Simulation summary

When adsorbed Si₂Cl₆ → adsorbed SiCl₂SiCl₃ + adsorbed Cl on Ni/Si-terminated NiSi(111) bearing 1.9 Me-amd ligands per nm² (1.54 nm² cell, Me-amd: N,N'-dimethylacetamidinate) is calculated with optB88-vdW//rev-vdW-DF2 (remark: the same calculation in rev-vdW-DF2 missed its lab check on clean surfaces' barriers; the search may have missed a lower arrangement of the layer), the activation barrier relative to the adsorbed reactant is 0.47 eV and the E_TS − E(gas-phase reactant) is -0.45 eV.
When the reaction Zr(CH3)Cp2* → ZrCp2* + CH3* on Al-terminated D023-ZrAl3(110) is calculated with r2SCAN+rVV10//rev-vdW-DF2 (remark: the same calculation in rev-vdW-DF2 missed its lab check), the activation barrier relative to the adsorbed reactant is 0.54 eV.
We ran RPBE//rev-vdW-DF2 on the reaction SiH3Cl* → SiH2Cl* + H* on Si-terminated tetragonal WSi2(112) precovered with 14.5 Si per nm² (1.24 nm² cell) (remark: the surface itself rearranges; the layer rearranges into a lower form than its reference; an adsorbed state may be short-lived; the search may have missed a lower arrangement of the layer) and found that its activation barrier relative to the adsorbed reactant is 0.38 eV.
When the reaction Rh(EtCp)(CO)2* → Rh(CO)2* + (EtCp)* on Rh(111) precovered with 5.7 NH per nm² (surface cell area 1.57 nm²) is calculated with rev-vdW-DF2 (remark: this method missed its lab check on clean surfaces' barriers; DFT didn't follow the whole path), the activation barrier relative to the adsorbed reactant is 1.44 eV, the E_TS − E(gas-phase reactant) is -1.03 eV and the transition-state destabilization relative to the clean surface, both energies referenced to the gas (positive = less stable) is 2.01 eV.